Computed values

## LaNi2SnP (space group P4/nmm), (100) surface, 6.4 Å film
PBEsol+DMFT results
largest long-lived d-shell local moment in the paramagnetic state: 0.072 Bohr magnetons
largest instantaneous d-shell moment m_inst: 1.004 Bohr magnetons
mass enhancement m*/m: 1.205